LiAuO2 (C2/m, monoclinic); PBEsol; median energy of optical transitions: 5.234 eV
CaAg2Se2 (I4/mmm, tetragonal); HSE06+BSE; median energy of optical transitions: 3.729 eV
B5N3P2 (Imm2, orthorhombic); rSCAN; median energy of optical transitions: 8.117 eV
delafossite YCuO2 (R-3m); mBJ; median energy of optical transitions: 7.066 eV
Sr2MgSe3 (Immm, orthorhombic), same cell size and shape as Ca2MgSe3; r2SCAN; median energy of optical transitions: 6.647 eV
KCaSb (P4/nmm, tetragonal); mBJ; median energy of optical transitions: 4.062 eV
P3O4Br (P4/mmm); mTASK; median energy of optical transitions: 4.468 eV
ScSeCl (F-43m); G0W0+BSE; median energy of optical transitions: 4.347 eV